Computed values

[r2SCAN+rVV10] C20H17GeN (space group #2): nearest-neighbour bond length d(H–C) = 1.08 Å, nearest-neighbour bond length d(N–C) = 1.16 Å, shortest C–C distance = 1.39 Å, nearest-neighbour bond length d(Ge–C) = 1.93 Å
[DFT (r2SCAN)] TiMoC2 (space group R-3m): nearest-neighbour bond length d(Ti–C) = 2.16 Å, nearest-neighbour bond length d(Mo–C) = 2.18 Å
[DFT (r2SCAN)] Ta6MnSn2 (space group #189): nearest-neighbour bond length d(Ta–Mn) = 2.49 Å, nearest-neighbour bond length d(Ta–Sn) = 2.86 Å
[DFT (r2SCAN)] Ba3Ag2Sn4 (space group C2/m): nearest-neighbour bond length d(Ag–Sn) = 2.73 Å, nearest-neighbour bond length d(Ba–Sn) = 3.71 Å
[r2SCAN+U] K2Mn2Si3O9 (space group #7): nearest-neighbour bond length d(Si–O) = 1.60 Å, nearest-neighbour bond length d(Mn–O) = 2.03 Å, nearest-neighbour bond length d(K–O) = 2.65 Å
[DFT (r2SCAN)] TiP2O7 (space group P21/c): nearest-neighbour bond length d(P–O) = 1.51 Å, nearest-neighbour bond length d(Ti–O) = 1.92 Å
[DFT (r2SCAN)] Tl2CuRhF6 (space group #225): nearest-neighbour bond length d(Rh–F) = 2.05 Å, nearest-neighbour bond length d(Cu–F) = 2.12 Å, nearest-neighbour bond length d(Tl–F) = 2.95 Å
[DFT (r2SCAN)] La3MgRh (space group #12): nearest-neighbour bond length d(La–Rh) = 2.85 Å, shortest Mg–Mg distance = 2.94 Å
[r2SCAN+rVV10] SrMgSe2 (space group #166): nearest-neighbour bond length d(Mg–Se) = 2.80 Å, nearest-neighbour bond length d(Sr–Se) = 3.06 Å
[DFT (r2SCAN)] HfRhPdCu (space group #47): nearest-neighbour bond length d(Hf–Rh) = 2.68 Å, nearest-neighbour bond length d(Pd–Cu) = 2.68 Å
[r2SCAN+rVV10] PbGeS3 (space group #14): nearest-neighbour bond length d(Ge–S) = 2.19 Å, nearest-neighbour bond length d(Pb–S) = 2.77 Å
[DFT (r2SCAN)] Am2O2At (space group #12): nearest-neighbour bond length d(Am–O) = 2.27 Å, nearest-neighbour bond length d(Am–At) = 3.57 Å
[DFT (r2SCAN)] Sr2RuPdN (space group P4/mmm): nearest-neighbour bond length d(Ru–N) = 1.88 Å, nearest-neighbour bond length d(Sr–N) = 2.67 Å, nearest-neighbour bond length d(Sr–Pd) = 3.27 Å
[DFT (r2SCAN)] Cr2CoIr5 (space group #38): nearest-neighbour bond length d(Co–Ir) = 2.63 Å, nearest-neighbour bond length d(Cr–Ir) = 2.63 Å, shortest Ir–Ir distance = 2.64 Å
[DFT (r2SCAN)] BaYBS4 (space group #11): nearest-neighbour bond length d(B–S) = 1.93 Å, nearest-neighbour bond length d(Y–S) = 2.72 Å, nearest-neighbour bond length d(Ba–S) = 3.11 Å
[DFT (r2SCAN)] TlPb2BrF4 (space group #123): nearest-neighbour bond length d(Pb–F) = 2.36 Å, nearest-neighbour bond length d(Tl–F) = 2.83 Å, nearest-neighbour bond length d(Pb–Br) = 3.52 Å